Simulation summary

LuZr3S6 in C2/m
functional: DFT (r2SCAN)
volume per atom: 21.1 Å³/atom

PdGeS in P2_13, cubic, temperature: 300
functional: Boltzmann equation in PET-MAD, on a structure that the potential relaxed and DFT didn't
average lattice thermal conductivity at 300 K from the Boltzmann transport equation with a machine-learned potential: 17.45 W/(m K)
BTE-calculated κ_latt in the direction of easiest heat flow at 300 K (ML interatomic potential): 17.45 W/(m K)
κ_L along the lowest-κ direction at 300 K (MLIP, BTE): 17.45 W/(m K)
MLIP-based Boltzmann-transport lattice thermal conductivity anisotropy (highest/lowest direction) at 300 K: 1.00
isotopically pure mean κ_L at 300 K (MLIP, BTE): 18.34 W/(m K)
MLIP-BTE average phonon linewidth normalized by frequency at 300 K: 0.5 %

GeTaS2 in P63/mmc
functional: optB86b-vdW
volume per atom: 19.4 Å³/atom

RbMg4PbBi2 in P4/mmm
functional: r²SCAN+rVV10
crystal density: 5.47 g cm⁻³
energy above the lowest-energy combination of other phases: 33 meV atom⁻¹
cohesive energy (E_coh): 2.40 eV/atom
electronic density of states at the Fermi level N(E_F): 0.34 per eV per atom

osarsite (OsAsS)
functional: DFT (r2SCAN)
crystal density: 10.03 g cm⁻³
energy above the lowest-energy combination of other phases: -50 meV atom⁻¹
cohesive energy (E_coh): 5.09 eV/atom
measured: density = 10.07 g/cm³ (arsenopyrite type, 298 K, X-ray density)

InSnF3 in P21/c
functional: r²SCAN with independent particles and HSE06's gap, at long wavelengths
IPA birefringence Δn(0) in the static limit: 0.247
zero-frequency IPA refractive index n(0): 2.01

Bi2InS4Cl in C2/m, monoclinic
functional: r²SCAN+rVV10
static dielectric constant: 39.3

CoCuBe2 in P4/mmm
functional: isotropic Eliashberg theory in PBEsol
isotropic Eliashberg T_c: 0.0 K

lithium zinc silicide (Li4Zn5Si3) in P-6m2, hexagonal, wavelength: 633, thickness: 10
functional: DFT (PBEsol)
C*: 7
solar absorptivity of a planar surface: 31 %
luminous transmittance in daylight (10 nm film): 21 %
width of the energy window where the principal components of Re ε differ in sign: 0.00 eV
ΔR between polarizations at 633 nm: 30 points

NdSbTe in P4/nmm, tetragonal
functional: r²SCAN+rVV10
volume per atom: 29.8 Å³/atom

tetragonal barium titanium oxide
functional: the Bethe-Salpeter equation (on r²SCAN's bands)
total oscillator strength f_tot of the first bright exciton: 2.53 per nm³
E(S_1) − E(T_1): 27.2 meV
BSE binding energy of the lowest singlet exciton: 0.368 eV
energy of the first bright exciton relative to the lowest singlet exciton: 0.000 meV

lead metavanadate in C2/m, monoclinic
functional: r²SCAN, averaged at 300 K
mean hole effective mass m_h*: 2.83 m₀

Li2B3N3Br2 in P321, trigonal
functional: rev-vdW-DF2
volume per atom: 16.2 Å³/atom

GaSi2P in R3m, rhombohedral
functional: a learned potential, harmonic, on a structure that the potential relaxed and DFT didn't
wavenumber of the lowest-lying q = 0 optical phonon computed with an ML potential (negative for an unstable mode): 99 cm-1
ω_max(Γ) (MLIP, no LO-TO splitting): 522 cm-1
MLIP-predicted frequency of the softest cell-doubling mode (negative for an unstable mode): 70 cm-1
largest imaginary phonon frequency from a machine-learning potential (given as negative, 0 if none): 0 cm-1
phonon ω_max (MLIP): 523 cm-1
average vibrational frequency calculated with a machine-learned force field: 299 cm-1

KGe3TaO9 in P-6c2, hexagonal
functional: DFT (r2SCAN)
formation enthalpy: -2.21 eV/atom

lithium lutetium aluminum silicide (Li3Lu3AlSi2) in P-62m, hexagonal
functional: DFT (r2SCAN)
volume per atom: 19.4 Å³/atom

KBaTeBr in R3m
functional: vdW-DF-cx
volume per atom: 40.1 Å³/atom

actinium palladium phosphide (AcPd5P3) in Cmcm, orthorhombic
functional: DFT (PBEsol)
mean linear thermal expansion coefficient at 300 K (full QHA, PBEsol): 12.9 ppm/K
PBEsol percentage of the other modes' thermal expansion cancelled at 300 K by phonons that stiffen on expansion: 2 %

NbO2Cl in Ama2
functional: optB86b-vdW
formation enthalpy: -2.40 eV/atom

tungsten rhenium boride (WReB) in Ima2, orthorhombic
functional: DFT (r2SCAN)
crystal density: 17.77 g cm⁻³
cohesive energy (E_coh): 7.50 eV/atom
electronic density of states at the Fermi level N(E_F): 0.48 per eV per atom

cesium cadmium arsenide (Cs2Cd6As5) in R-3m, rhombohedral
functional: DFT (r2SCAN)
energy above the lowest-energy combination of other phases: 45 meV atom⁻¹
electronic density of states at the Fermi level N(E_F): 0.34 per eV per atom

double perovskite Ba2InSbO6
functional: DFT (r2SCAN)
net spin moment: 0.00 μB per atom

sodium hexafluorostannate in P4_2/mnm, tetragonal
functional: DFT (r2SCAN)
electronic part of the relative permittivity (ε_el): 1.91

In2MoS2 in P-6m2, wavelength: 633, thickness: 10
functional: r²SCAN+rVV10
minimum plasma energy over polarizations: 0.48 eV
ratio of the second-largest to the largest principal plasma energy: 1
reflectance (633 nm): 63 %
plasmonic quality factor −ε_1/ε_2 at 633 nm: 0.74
L*: 79
redness (a*): 6